formula; space group; case; functional; remark; result
Al₂NP; R3m; -; DFT (PBEsol); -; "calculated HOMO-LUMO gap 0.000 eV; calculated widest gap in the density of states around E_F 0.282 eV"
NiAs-type CrTe; -; (112̄0) slab, 8.1 Å film; DFT-LDA; -; net magnetic moment μ 1.75 Bohr magnetons per atom
LaY₄N₅; R3̄m; -; DFT (PBE); -; mean atomic volume 15.5 Å^3/atom
GaAlNAs; P3m1; neutral gallium on the aluminum site, 36-atom cell, from the pure elements; r2SCAN+D3(BJ); doubtful: it includes the strain energy of another functional's geometry; formation energy E_f 0.73 eV